Simulation summary

| Crystal | Space group | System | Method | Remark | Result |
|---|---|---|---|---|---|
| Hf3NbCN2 (010) surface | Imm2, No. 44 | film 6.8 angstroms in thickness | r2SCAN+SOC | - | density of states within about 0.2 eV of the Fermi energy 0.375 states/eV per atom |
| lithium oxide (Li2O) | P42/mnm, No. 136 | (001) facet, film 12.2 angstroms in thickness | HISS | - | calculated direct gap Eg,dir 5.148 eV |
| manganese zinc fluoride (MnZnF4) | P21/c, No. 14 | (010) facet, film 4.8 angstroms in thickness | DFT-r2SCAN | not the ground state | magnetic moment per atom 0.83 μ_B/atom |
| Ca3Ag3As2Sb (10-10) surface | P-62m, No. 189 | film 12.5 angstroms in thickness | DFT-PBEsol | - | γ_surf 0.99 J m-2 |
| Sc-Rh-Pt-Sn compound ScRhPtSn | I-4m2, No. 119 | - | PET-MAD-S 1.6 (machine-learned potential) | - | volume 16.9 Å³ per atom |
| copper iridium aluminum oxide (Cu15IrAl16O32) | R-3m, No. 166 | - | DFT-HSE06 | - | calculated largest spacing between adjacent energy levels near the Fermi level 1.893 eV; calculated gap between the highest occupied and lowest unoccupied levels 0.735 eV; largest local magnetic moment (spin contribution) 1.246 Bohr magnetons |
| ordered Ga0.8Al0.2P (11-20) surface | R3m, No. 160 | film 7.7 angstroms in thickness | HSEsol | - | calculated band gap 1.90 eV |
| ordered Mg0.25Hg0.25Zn0.5Se0.75S0.25 | Cm, No. 8 | - | DFT-PBEsol | - | incompressibility 58 GPa |
| PtPd6Ag | P4/mmm | Ni substituting for Pt, 1 in 4 | DFT-PBEsol | - | density of states within about 0.4 eV of the Fermi energy 1.451 states/eV per atom; spin polarisation near the Fermi level -10.20 %; largest local magnetic moment (spin contribution) 0.923 Bohr magnetons |
| Ca2Ti2S3O3 | Fmm2 | - | MACE-MPA-0 (machine-learned potential) | - | max. Γ phonon freq. (computed cell) 715.0 cm^-1 |
| La6Al2O | Fm-3m | neutral La-on-Al antisite, 36-atom cell, from the pure elements | MACE-MPA-0 (machine-learned potential) | - | formation enthalpy 1.17 eV |
| Sc-Ir-Ni-Pt compound Sc2IrNiPt2 | C2/m, No. 12 | - | DFT-PBEsol | doubtful: the cell and its end members may not have kept one structure | alloy formation enthalpy from the R-3m parent compounds Sc2IrNi3 and Sc2IrPt3 -60.19 meV per atom |
| lithium zinc hafnium sulfide (Li2ZnHfS4) | P-42m, No. 111 | - | SevenNet-0 (machine-learned potential) | - | shear modulus (VRH average) 15.11 GPa; modulus of elasticity (Hill average) 40.18 GPa; C11 52.32 GPa; C12 36.98 GPa; C13 30.95 GPa; C33 52.17 GPa |
| Mg-Sc-Ir compound MgSc3Ir2 | P4/mmm, No. 123 | - | DFT-PBEsol | without LO-TO splitting | maximum zone-center phonon frequency (no LO-TO splitting) 317 cm^-1 |
| TlCO2H | Pnna | (001) surface, 11.7 Å film | DFT-HSE06 | - | valence band maximum below the vacuum level 7.08 eV |
| ordered Cd0.6Zn0.3Hg0.1Se0.2Te0.8 | Pm, No. 6 | - | AK13 | - | calculated band gap 1.47 eV |
| Ni-Cu-Zn compound NiCu2Zn3 | P4/mmm, No. 123 | - | DFT (LDA) | - | volume 11.5 Å³ per atom |
| Sc-Fe-Pt compound Sc2FePt | P4/mmm, No. 123 | (110) facet, film 11.2 angstroms in thickness | DFT-HSE06 | - | workfunction 3.69 eV |
| GaAl3P3Bi | R3m, No. 160 | - | DFT-HSE06 | - | C44 39.21 GPa; Hill-averaged Poisson ratio 0.256; longitudinal sound speed in the polycrystalline material 5.699 km s⁻¹; transverse sound velocity vt of the polycrystalline aggregate 3.263 km s⁻¹; θD from elastic constants 379.9 K |
| ordered Mg0.125Hg0.5Zn0.375S | P3m1, No. 156 | neutral Hg vacancy (site 4 of 4), periodic cell with 48 atoms | AM05 | doubtful | net magnetic moment of the simulation cell (spin only) 0.218 Bohr magnetons; largest local magnetic moment (spin contribution) 0.048 Bohr magnetons |
| B2 PdCu | Pm-3m, No. 221 | - | r2SCAN+rVV10 | - | density of states within about 0.4 eV of the Fermi energy 1.064 states/eV per atom |
| neodymium phosphide (NdP) | Fm-3m, No. 225 | - | DFT-HSE06 | - | calculated band gap 0.00 eV |
| ordered Cd0.5Zn0.5S (110) surface | I-42d, No. 122 | film 7.9 angstroms in thickness | DFT-HSE06 | - | valence band maximum below the vacuum level 6.69 eV |
| Ba-Pt compound BaPt3 | C2/m, No. 12 | Ba-site La (20-fold site), 1 out of 9 | DFT-r2SCAN | - | ΔE_sub -1.23 eV |